| Formula | Space group | System | Theory | Remark | Result |
|---|---|---|---|---|---|
| HfTaCN | P3m1 | on the lattice of HfMoCN | vdW-DF-C09 | - | average DOS within approximately ±0.2 eV of the Fermi level 0.431 states/eV per atom |
| W2Pt4Ni3 | C2/m | +2.4% [100] uniaxial strain, lateral dimensions fixed | PET-OMat-S (machine-learned potential) | - | energy relative to the unstrained structure 8.722 meV atom⁻¹; uniaxial tensile stress (negative in compression) 7.997 GPa |
| MnPd2 | Fmmm | - | rMGGAC | - | net magnetization 0.00 μB per atom |
| IrCo2 | P-3m1 | biaxial ε∥ = +1.6%, (0001) plane | PBEsol | - | computed bandgap energy 0.00 eV |
| Pb3Hf2S7 | I4/mmm | - | PBEsol | - | E_f -0.89 eV per atom |
| CoNiSi2 | Pmn21 | shear strain of +5.4% between the [010] and [001] directions | GFN1-xTB (tight binding) | - | energy relative to the unstrained structure 9.207 meV atom⁻¹; shear stress τ 4.173 GPa |
| CoReAs2 | P63/mmc | - | MACE-MPA-0 (machine-learned potential) | - | bulk modulus K 198 GPa |
| LuYAsSb | R3m | - | PBEsol | without LO-TO splitting | highest phonon wavenumber at q = 0 (without LO–TO splitting) 188 cm-1 |
| CuPN2 | I-42d | biaxial ε∥ = -0.8%, (100) plane | GW (G0W0@HSE06) | - | computed Eg^dir 3.718 eV |
| MgZr2Pt9 | P4/mmm | biaxial ε∥ = +1%, (110) plane | r²SCAN+D3(BJ)+SOC | - | average DOS within approximately ±0.4 eV of the Fermi level 0.528 states/eV per atom |
| Sn3SeTe2 | C2/c | -2.4% biaxial strain in (001), no Poisson relaxation | r²SCAN | - | average distance from each atom to its closest neighbor 3.024 angstrom; d_min(Sn–first shell) 2.985 angstrom; maximum first-shell Sn–neighbour separation r_max 3.175 angstrom |
| TiCoAgAl | I-4m2 | - | HSE12s | doubtful: it relaxed to a cell whose proportions differ from the given one's by over 8% | frequency of the lowest Γ-point optical mode (negative values denote imaginary frequencies) 124.9 cm-1 |
| Ti2W2AgCu5 | P4mm | - | r²SCAN | - | computed bandgap energy 0.00 eV |
| Ga2S2Te | Immm | - | SevenNet-l3i5 (machine-learned potential) | - | cell volume per atom 23.8 Å^3/atom |
| LaYFe2CGe2 | Cm | +1% strain applied along the [100] axis | PET-OMat-S (machine-learned potential) | - | energy relative to the unstrained structure 1.026 meV atom⁻¹; uniaxial tensile stress (negative in compression) 1.901 GPa |
| ordered Sr0.75Ca0.25O | Cmmm | - | rigid-ion Morse (force field) | - | bulk modulus K 84 GPa |